GaEt3 adsorbed on bare Mo(110), coverage 0.89 × 10¹⁴ cm⁻², molecular state | rev-vdW-DF2 (remark: at best metastable, as a reacted form is lower in r2SCAN+rVV10) | min. d(Ga–Mo), adsorbate Ga to surface Mo: 2.70 Å
hexagonal GaN, Sb_N, charge +2, spin 1, about C1 symmetry, nucleus: Ga with 3 N at 1.91 Å and 1 Sb at 2.55 Å, 2.55 Å from the atom with the most spin | hybrid DFT (HSE06) (remark: the ground state is unsure; the isotropic part lacks core polarization) | principal value of A(⁶⁹Ga) closest to zero: -63.8 MHz | intermediate-magnitude principal value of the ⁶⁹Ga hyperfine tensor: -103 MHz | largest-magnitude principal value of the ⁶⁹Ga hyperfine tensor: -103 MHz
β-Si3N4, Vac_Si-Vac_N complex, N site with Si coordination number 3 and average bond distance 1.73 Å, supercell moment 3 μB for charge +2, 2 μB for charge +1 | DD-r2SCAN (remark: the same atoms are lower as another defect; the spin is unsure; a real capture probably passes through an excited state; from an extrapolated curve; such barriers missed their lab check, and real ones can be far lower) | classical barrier for hole capture at charge state +1 (configuration-coordinate diagram): 0.01 eV
the gas-phase dissociation C2H3F → CHF + CH2, parent molecule: fluoroethylene | ωB97M-V//ωB97X-D3(BJ) (remark: not checked against measurements) | BDE(0 K): 6.93 eV
gaseous RhH2Cl, name: chlorodihydridorhodium | binary-encounter-Bethe (BEB) theory on Hartree-Fock orbitals with an ωB97M-V threshold (remark: not checked against measurements; Hartree-Fock's electronic state may differ from DFT's; a species has a lower, rearranged form) | peak total electron-impact ionisation cross-section: 9.73 Å² | electron kinetic energy at the ionisation cross-section peak (E_peak): 74 eV
a-Ta2O5 with a surface OH coverage of 4.7 per nm², reaction HfCp2Cl2 → HfC10H10Cl* + Cl* (HfCp2Cl2 = dichlorobis(cyclopentadienyl)hafnium), in-plane cell area 1.27 nm² | optB88-vdW//r2SCAN+rVV10 (remark: not checked against measurements; one patch of a glass that a learned potential made; other bonds change too; the slab has a lower form) | ΔE_rxn (separated reactants → adsorbed products): -1.75 eV
a-HfO2 with a surface OH coverage of 6.7 per nm², reaction C3H9OSi* + H* → C3H10OSi at a full inhibitor layer of methoxytrimethylsilane (bound by SiMe3(OMe) + H* → SiC3H9* + CH4O; 2.5 per nm²), in-plane cell area 1.19 nm² | transition-state theory on HSE06-D3(BJ)//r2SCAN+rVV10 (remark: r2SCAN+rVV10 missed its lab check on layers' densities and losses; one patch of a glass that a learned potential made) | log10(r_net / s⁻¹) per site at 150 °C, competing reactions neglected: -8.2 | log10(r_net / s⁻¹) per site at 250 °C, competing reactions neglected: -3.1 | log10(r_net / s⁻¹) per site at 350 °C, competing reactions neglected: 0.2 | log10(r_net / s⁻¹) per site at 450 °C, competing reactions neglected: 2.7
the gas-phase dissociative ionization e⁻ + LaCl2(NEtMe) → LaCl(NEtMe) + Cl⁺ + 2 e⁻ | PBE0-D3(BJ)//ωB97X-D3(BJ) (remark: not checked against measurements) | 0 K thermochemical threshold energy: 18.33 eV
Cu(111) (clean surface), reaction MoCl5 → MoCl5* (between the inhibitors) at a full inhibitor layer of butanethiol (bound by BuSH → C4H9S* + ½ H2; 6.1 per nm²), less one molecule per cell,, in-plane cell area 1.48 nm², pressure of the gas 10 Pa | transition-state theory on rev-vdW-DF2//r2SCAN+rVV10 (remark: not checked against measurements; each molecule is taken to wait as the bound ion; from a constrained structure, not a true saddle; the adsorbed precursor is ionized, so this holds only at about one per cell; the top may be a constrained point on the way into the layer; with estimated vibrations) | log10(k/s⁻¹) from the adsorbed state at 400 °C: 7.4
HfO2/SiO2 on Si(110), O atom (bonded to 1 Si at 1.62 Å and 1 Hf at 1.95 Å with an angle of 143°; 2.0 Å into the amorphous SiO2 from the SiO2/HfO2 interface nearest the channel's upper face) in a stack | hybrid DFT (HSE06) (remark: one small model of the interface) | ground-state intrinsic atomic orbital (IAO) charge on the oxygen atom: -0.84 e
amorphous oxide with a metal composition of In:Ga:Zn = 2:2:1, In atom (with a share of the trapped electrons; neighbours O at 2.13, 2.15, 2.16 and 2.44 Å; nearest metal Ga at 2.69 Å; 3.5 Å from the defect) at interstitial H (charge -1; as a hydroxyl; nearest metals Zn at 2.5 Å, In at 2.6 Å, In at 2.6 Å, Zn at 2.9 Å and Ga at 3.0 Å) | DFT (r2SCAN) (remark: not checked against measurements; a learned potential made the glass; metals trap two of the electrons, and in HSE06 such forms are almost never as stable as charge +1; includes a lasting rearrangement of the glass; without the cell's charged background, about 0.2 eV higher per unit of positive charge; with the core hole its sign may differ) | In 1s binding energy shift without final-state effects, relative to the In average in the defect-free film: 0.04 eV | initial-state In 1s core-level binding energy shift relative to the same atom in the defect-free structure: -0.08 eV
low-density amorphous InGaZnO4 (5.24 g/cm³), O atom (neighbours Zn at 1.97 Å (which has 4 O), In at 2.07 Å (5 O), In at 2.21 Å (6 O); 2.57 Å from the defect) at interstitial H (charge 0; as H on metal; nearest metals Zn at 1.7 Å, Zn at 1.8 Å, In at 3.0 Å, Zn at 3.1 Å and Ga at 3.5 Å) | DFT (r2SCAN) (remark: a learned potential made the glass; the structure isn't a minimum in HSE06; this form is never the stable one in HSE06) | one-third of the trace of the ¹⁷O hyperfine tensor: -22.1 MHz | ¹⁷O hyperfine coupling Axx (smallest-magnitude principal value): -10.4 MHz | intermediate-magnitude principal component of the oxygen-17 hyperfine interaction: -10.8 MHz | ¹⁷O hyperfine principal value (largest in magnitude): -45.3 MHz